Simulation summary

r²SCAN+rVV10//rev-vdW-DF2 predicts that cyclo[C(CH3)CH2CH2CH2CH] adsorbed on Si-terminated ZrSi2(021) (axes c < a < b) (remark: the same calculation in rev-vdW-DF2 missed its lab check on binding energies) has a free energy of adsorption with harmonic vibrational contributions at 200 °C and 10 Pa of 0.13 eV, a free energy of adsorption with harmonic vibrational contributions at 300 °C and 10 Pa of 0.42 eV and a free energy of adsorption with harmonic vibrational contributions at 400 °C and 10 Pa of 0.69 eV.

r²SCAN+rVV10 gives the etch step (*O)2SiF2 + HBr(g) → (*O)SiBrF2 + *OH (HBr breaking the Si-O back bond; once the site has reacted with 1 HF) on amorphous SiO2 with 4.1 OH per nm² (at the Si that starts bonded to F at 1.57, F at 1.58, O at 1.60 and O at 1.61 Å, whose 1.61 Å bond breaks, 1.45 nm² cell) (remark: one patch of a glass that a learned potential made; one site of one small amorphous model; the surface is metastable, as it has a lower form) a r(Si–Br) (newly formed bond, product) of 2.18 Å and a r(O–H) (newly formed bond, product) of 0.97 Å.

CCSD(T)//PBE0-D3(BJ) predicts that the gas-phase reaction AsH2(NEt2) → AsH3 + EtN=CHMe (remark: not checked against measurements) has a reaction enthalpy at 298 K of 36.2 kJ mol⁻¹.

rev-vdW-DF2 gives SiFCH3 adsorbed on Si-terminated IrSi(011) (axes b < a < c) (remark: this method missed its lab check) an E_f (vs. CH4(g), SiH4(g), HF(g), H2(g)) of -2.55 eV.